CdHg3SSe2Te in #8 was studied in r2SCAN, where its mass density equals 7.177 g/cm3, its avg. NN distance r_NN equals 2.621 Å, its a-axis length equals 8.785 Å, its b-axis lattice constant equals 8.779 Å, its lattice parameter c equals 7.586 Å and its β (conventional cell) equals 125.3 deg.
Within r2SCAN, InGaAlSb3 in #44 is found to have a mass density of 5.136 g/cm3, an avg. NN distance r_NN of 2.700 Å, an a-axis length of 4.442 Å, a b-axis lattice constant of 4.448 Å, a lattice parameter c of 18.88 Å and an average of the 4 shortest interatomic distances from the Sb site of 2.724 Å.
CoGeSi in #216 was studied in r2SCAN, where its mass density equals 6.556 g/cm3, its avg. NN distance r_NN equals 2.359 Å, its a-axis length equals 5.448 Å and its average of the 4 shortest interatomic distances from the Ge site equals 2.359 Å.
ZnCu2 in Fd-3m was studied in r2SCAN, where its mass density equals 8.303 g/cm3, its avg. NN distance r_NN equals 2.525 Å, its a-axis length equals 6.753 Å and its average of the 16 shortest interatomic distances from the Zn site equals 2.831 Å.
Within r2SCAN, ordered Ta0.5Nb1.5Ni in #42 is found to have a mass density of 10.27 g/cm3, an avg. NN distance r_NN of 2.563 Å, an a-axis length of 4.853 Å, a b-axis lattice constant of 8.723 Å, a lattice parameter c of 8.816 Å and an average of the 15 shortest interatomic distances from the Nb site of 2.988 Å.
Ag4SiGeTe6 in #8 was studied in r2SCAN, where its mass density equals 5.798 g/cm3, its avg. NN distance r_NN equals 2.624 Å, its a-axis length equals 7.774 Å, its b-axis lattice constant equals 13.16 Å, its lattice parameter c equals 7.772 Å and its β (conventional cell) equals 110.8 deg.
AgAlSnS4 in #82 was studied in r2SCAN, where its mass density equals 3.746 g/cm3, its avg. NN distance r_NN equals 2.325 Å, its a-axis length equals 5.787 Å, its lattice parameter c equals 10.11 Å and its average distance d_avg from S to the 3 nearest atoms equals 2.412 Å.
Within r2SCAN, LuInSi2O7 in #5 is found to have a mass density of 5.615 g/cm3, an avg. NN distance r_NN of 1.727 Å, an a-axis length of 6.716 Å, a b-axis lattice constant of 8.744 Å, a lattice parameter c of 4.716 Å and a β (conventional cell) of 102.0 deg.
W2AgRh in #25 was studied in r2SCAN, where its mass density equals 15.69 g/cm3, its avg. NN distance r_NN equals 2.735 Å, its a-axis length equals 2.745 Å, its b-axis lattice constant equals 4.489 Å, its lattice parameter c equals 4.968 Å and its average of the 12 shortest interatomic distances from the Ag site equals 2.792 Å.
CrGaV2O8 in #12 was studied in r2SCAN, where its mass density equals 4.239 g/cm3, its avg. NN distance r_NN equals 1.748 Å, its a-axis length equals 8.203 Å, its b-axis lattice constant equals 5.563 Å, its lattice parameter c equals 6.036 Å and its β (conventional cell) equals 90.07 deg.
Within r2SCAN, SrIn2P2 in #166 is found to have a mass density of 4.760 g/cm3, an avg. NN distance r_NN of 2.727 Å, an a-axis length of 4.128 Å, a lattice parameter c of 26.89 Å and an average of the 6 shortest interatomic distances from the Sr site of 3.082 Å.
ZrIr2Li in #123 was studied in r2SCAN, where its mass density equals 13.22 g/cm3, its avg. NN distance r_NN equals 2.728 Å, its a-axis length equals 4.109 Å, its lattice parameter c equals 3.590 Å and its average of the 12 shortest interatomic distances from the Li site equals 2.787 Å.